{"compound": "IrRhTi4", "space_group": "P4/mmm, tetragonal", "system": "(101) surface, 8.7 Å slab", "method": "HSE06", "remark": "doubtful: it includes the strain energy of another functional's geometry", "surface energy γ [J/m2]": 2.62}